{"compound": "Ta4Ga2N", "space_group": "Pbam", "method": "r2SCAN meta-GGA", "cell volume per atom [Å³/atom]": 15.4}
{"compound": "CoNi3Pt3", "space_group": "Imm2", "method": "HSE06 hybrid DFT", "cell volume per atom [Å³/atom]": 13.4}